Simulation summary

Formula, Case, Method, "Si–Au bond length at the defect (64-site supercell, single k-point) [Å]", Total spin moment m_spin [Bohr magnetons]
silicon, "Au_Si–Si_i center, charge -1, C3v symmetry", DFT-r2SCAN, 2.333, 0